{"formula": "reaction Rh(EtCp)(chd)* → Rh(cyclo[CH2CHCHCHCHCH])(EtCp)* + H* on Rh(211) precovered with 11.2 H per nm²", "case": "1.78 nm² cell, chd: 1,3-cyclohexadiene", "xc": "harmonic transition-state theory on rev-vdW-DF2", "remark": "this method missed its lab check on clean surfaces' barriers; the barrier may be far too high, as the path may not begin at the reactant's lowest pose; only an estimate, as no saddle converged; may be too fast, as any rise to the separated fragments isn't counted; further bonds break past the saddle", "log10 of the forward rate constant in s⁻¹ (200 °C)": 4.9, "log10 of the forward rate constant in s⁻¹ (300 °C)": 6.4, "log10 of the forward rate constant in s⁻¹ (400 °C)": 7.5, "log10 of the reaction probability per collision from the gas (300 °C, if the layer doesn't block it)": 0.0}